[r²SCAN+rVV10] hydroxylated bixbyite In2O3(111), with 3.4 bridging OH per nm², reaction O-InMe2* + O3 → O-InMe(OOOMe)* (oxidant's insertion; following O-H* + InMe3 → O-InMe2* + CH4; the grafted In is bonded to one O and one OH of the surface), 1.78 nm² cell (remark: the saddle may be that of another motion): d(In–O) at the TS (bond formed) = 2.17 Å, d(C–O) at the TS (bond formed) = 2.65 Å, R(In-C) in the transition-state geometry, bond broken = 2.98 Å, minimum possible magnitude of the imaginary frequency at the saddle point = 89 cm-1